Formula, Case, Method, Remark, log10 of the ratio of the uptake rate on W(110) to that on SiO2 at 250 °C
clean W(110) surface versus an a-SiO2 surface with 4.1 OH groups per nm², "initial uptake of TaCl5 after the inhibitor (dimethylamino)trimethylsilane (100 Pa; a layer with a one-molecule gap in each cell wherever it stays), precursor at 10 Pa", transition-state theory on optB88-vdW//r2SCAN+rVV10 (no better than guessing on published processes), "r2SCAN+rVV10 missed its lab check on sticking probabilities; first steps on ideal surfaces, not a film's selectivity; one patch of a glass that a learned potential made; the slab has a lower form; this approach missed its lab check on selectivity; uptake on W(110) may be too high", 3.4